Cs4BaSb2 (space group R3m) | r²SCAN | formation energy -0.66 eV/atom
Na2Ge2O5 (space group P4/nmm) | r²SCAN | formation energy -1.88 eV/atom
Sn3TaS8 (space group P-3m1) | GGA-PBEsol | formation energy -0.54 eV/atom
BS₂ (boron disulfide) (space group Cm) | r²SCAN | formation energy -0.43 eV/atom
HAsO₂ (metaarsenious acid) (space group P2₁) | r2SCAN+D4 | formation energy -1.19 eV/atom
VAl₃B₄ (space group R-3m) | r²SCAN | formation energy -0.21 eV/atom
Na3Cu4S4 (space group P2/m) | r2SCAN+rVV10 | formation energy -0.74 eV/atom
Na₂CaAu₃ (space group P-3m1) | r²SCAN | formation energy -0.51 eV/atom
NaGaGeO₄ (space group I-4) | r²SCAN | formation energy -1.97 eV/atom
Li₂Ge₄Te₅ (space group P-3m1) | r2SCAN+rVV10 | formation energy -0.29 eV/atom
SrGeP₂Se₆ (space group P2₁) | r2SCAN+rVV10 | formation energy -0.64 eV/atom
NaAlF₄ (sodium aluminum tetrafluoride) (space group C2/m) | r²SCAN | formation energy -3.58 eV/atom